[RPBE//rev-vdW-DF2] CH3CH(CH3)OH* dissociation into CH3C(CH3)OH* + H* on the Mo(110) surface at an acac coverage of 2.3 nm⁻², 1.75 nm² cell, acac: acetylacetonate (remark: the layer has a lower arrangement that the search missed; the barrier may be too high, as the path starts above the reactants' lowest state; the reactant is unbound in this method, so this means little): activation energy (E_a) relative to the adsorbed reactant state = 1.36 eV
[optB88-vdW//rev-vdW-DF2] reaction Ir(MeCp)(cod)* → Ir(MeCp)* + cod* on Ir(211) precovered with 1.1 (MeCp) per nm², 1.82 nm² cell, cod: 1,5-cyclooctadiene (remark: the same calculation in rev-vdW-DF2 missed its lab check on clean surfaces' barriers; an adsorbate's ring lies on the surface, and has nearly left its metal; DFT didn't follow the whole path): activation energy (E_a) relative to the adsorbed reactant state = 0.99 eV
[r2SCAN+rVV10//rev-vdW-DF2] H loss from cyclo[CCH2CH2CHCCH2CHCH]* to the surface, giving cyclo[CCH2CHCHCCH2CHCH]* + H*, on Rh(100) (remark: the same calculation in rev-vdW-DF2 missed its lab check): activation energy (E_a) relative to the adsorbed reactant state = 0.35 eV
[RPBE//rev-vdW-DF2] dissociation of adsorbed CH2C(C)CH2 into adsorbed CH2CC and CH2 on the Al-terminated NiAl(100) surface: activation energy (E_a) relative to the adsorbed reactant state = 1.83 eV
[RPBE//rev-vdW-DF2] reaction SiH2I2* → SiH2I* + I* on Si-terminated CoSi2(111) precovered with 2.7 Me-amd per nm², 1.49 nm² cell, Me-amd: N,N'-dimethylacetamidinate (remark: the layer has a lower arrangement that the search missed; the barrier may be too low, as DFT didn't follow the whole path; the reactant is unbound in this method, so this means little): activation energy (E_a) relative to the adsorbed reactant state = 0.97 eV
[r2SCAN+rVV10//rev-vdW-DF2] decomposition of adsorbed Ru(CH2CHCHCH2)(CO)3 to adsorbed Ru(CH2CHCHCH2)(CO)2 and adsorbed CO on Ru(0001) with 10.1 preadsorbed O atoms per nm², slab cell with a surface area of 1.59 nm² (remark: the same calculation in rev-vdW-DF2 missed its lab check on clean surfaces' barriers; a ligand is bound by another atom than usual; the barrier may be too high, as the path starts above the reactants' lowest state; the saddle has no imaginary mode on a rigid slab): activation energy (E_a) relative to the adsorbed reactant state = 0.49 eV
[optB88-vdW//rev-vdW-DF2] reaction Cu(dmap)2* → Cu(dmap)* + dmap* on Al-terminated θ-CuAl2(001) precovered with 21.9 Cu per nm², 1.83 nm² cell, dmap: 1-dimethylamino-2-propoxide (remark: the same calculation in rev-vdW-DF2 missed its lab check on clean surfaces' barriers; the surface itself rearranges; a bond is so stretched that an adsorbate may be little more than its pieces; the layer has a lower arrangement that the search missed; the saddle has no imaginary mode on a rigid slab; the layer rearranges into a lower form than its reference; the layer is metastable): activation energy (E_a) relative to the adsorbed reactant state = 0.33 eV
[optB88-vdW//rev-vdW-DF2] Si3H8* → SiH3SiHSiH3* + H* on Cl-precovered, Si-terminated NiSi2(111) (8.7 Cl/nm²), slab cell with a surface area of 1.15 nm² (remark: the same calculation in rev-vdW-DF2 missed its lab check on clean surfaces' barriers; the surface itself rearranges): activation energy (E_a) relative to the adsorbed reactant state = 1.81 eV, activation barrier for the back reaction starting from separately adsorbed products = 0.96 eV, transition-state energy relative to the gas-phase reactant = 1.29 eV, difference in gas-referenced transition-state energy between the covered and clean surfaces (covered − clean) = 1.38 eV
[r2SCAN+rVV10//rev-vdW-DF2] reaction Zr(CH3)Cp2* → ZrCp2* + CH3* on Si-terminated ZrSi2(021) (axes c < a < b) (remark: the same calculation in rev-vdW-DF2 missed its lab check): activation energy (E_a) relative to the adsorbed reactant state = 0.65 eV
[r2SCAN+rVV10//rev-vdW-DF2] reaction H2* → 2 H* on Si-terminated TaSi2(10-12) precovered with 15.7 H per nm², slab cell with a surface area of 1.53 nm² (remark: the same calculation in rev-vdW-DF2 missed its lab check on clean surfaces' barriers; the surface itself rearranges; the layer rearranges into a lower form than its reference; the layer has a lower arrangement that the search missed; counts from the reactant's rearranged layer; the search may have missed a lower arrangement of the layer; DFT didn't follow the whole path): activation energy (E_a) relative to the adsorbed reactant state = 0.95 eV
[rev-vdW-DF2] the reaction WOI3* → WI3* + O* on W(110) (remark: this method missed its lab check; further bonds break past the saddle): activation energy (E_a) relative to the adsorbed reactant state = 0.18 eV
[rev-vdW-DF2] the reaction Co(CH2CHCH2)(CO)3* → Co(CO)3* + CH2CHCH2* on Co/Si-terminated CoSi(100) precovered with 15.4 H per nm², 1.56 nm² cell (remark: this method missed its lab check on clean surfaces' barriers; an adsorbed state may be short-lived; DFT didn't follow the whole path): activation energy (E_a) relative to the adsorbed reactant state = 0.72 eV